Simulation summary

Measurements on Cs2O (R-3m) find an electron affinity of 0.6 eV. When the (11-20) surface of Cs2O in R-3m (8.5 Å film) is calculated with HSE, the electron affinity is 1.22 eV.

When tetragonal Li2ZnCdP2 in P-4m2, No. 115 is calculated with DFT-LDA, the volume is 16.2 Å³ per atom.